Ni5FeCo4 [P4/mmm]; r2SCAN; total magnetic moment per atom 1.41 μ_B/atom